Computed values

Formula  Case  Functional  Remark  Reaction barrier from the adsorbed state [eV]  TS energy relative to separated reactants [eV]
W native oxide, modeled as a-WO₃ with 4.1 OH/nm²  reaction BuSH → SBu* + H* (by S-H scission; BuSH = butanethiol), 1.46 nm² supercell  rev-vdW-DF2//r2SCAN+rVV10  r2SCAN+rVV10 missed its lab check on barriers; one patch of a glass that a learned potential made  1.17  0.34